Calculated properties

We ran r²SCAN on La2RhPd3As4 [P-4m2] and found that its Pd–As nearest-neighbor distance is 2.49 angstrom, its Rh–As nearest-neighbor distance is 2.55 angstrom and its La–As nearest-neighbor distance is 3.32 angstrom.
Experimentally, HfN (NaCl type, Fm-3m) has a cohesive energy of 7.99 eV per atom. When hafnium nitride [P6₃/mmc] is calculated with r²SCAN, the N(E_F) with SOC is 0.22 per eV per atom and the cohesive energy E_c including the spin-orbit interaction is 7.27 eV/atom.